- hexagonal VTi2 in P-6m2, #187: SevenNet-0 (machine-learned potential) lowest zone-centre optic mode frequency (negative when imaginary) -93.72 cm^-1